Simulation summary

crystal	space group	case	method	remark	E<sub>vac</sub> − E<sub>F</sub> [eV]
(110) Hf<sub>2</sub>Nb<sub>2</sub>Zn surface	I4/mmm	9.4 Å slab	HSE06 hybrid DFT	-	4.50
(10-10) La<sub>2</sub>YO<sub>3</sub> surface	P-3m1	12.1 Å slab	r2SCAN meta-GGA	-	2.98
YbPb	P4/mmm	(101) surface, 11.0 Å film	DFT (PBEsol)	-	3.66
(100) Sc<sub>5</sub>Co surface	C2/m	15.2 Å slab	DFT (PBEsol)	-	3.22
(100) Pt<sub>2</sub>PdNi<sub>6</sub> surface	P4<sub>2</sub>/mnm	15.3 Å slab	DFT (PBEsol)	-	4.92
LuHCl	-	fluorine atom occupying a hydrogen lattice site (FH) in a sheet, 1-in-8 replacement	DFT (PBEsol)	doubtful	3.40
(110) Fe<sub>2</sub>PtPd surface	P4/mmm	5.7 Å slab	r2SCAN meta-GGA	-	4.74
TiNb4	C2/m	(001) surface, 8.3 Å film	DFT (PBEsol)	-	3.74